DFT results

Within DFT (r2SCAN), Ag5Zn6Al (Immm, orthorhombic) is found to have a reflectance at 450 nm of 74 %, a reflectance at 550 nm of 75 %, a reflectance at 633 nm of 76 % and a reflectance at 650 nm of 76 %.
Within DFT (r2SCAN), SrCa2Pd7Pt2 (R-3m, rhombohedral) is found to have a reflectance at 450 nm of 54 %, a reflectance at 550 nm of 59 %, a reflectance at 633 nm of 61 % and a reflectance at 650 nm of 61 %.
Mn2Ni4Zn3 (P-3m1) was studied in DFT (r2SCAN), where its reflectance at 450 nm equals 46 %, its reflectance at 550 nm equals 51 %, its reflectance at 633 nm equals 55 % and its reflectance at 650 nm equals 54 %.
Within DFT (r2SCAN), Fe5Rh2Pt (I4/mmm) is found to have a reflectance at 450 nm of 57 %, a reflectance at 550 nm of 54 %, a reflectance at 633 nm of 55 % and a reflectance at 650 nm of 56 %.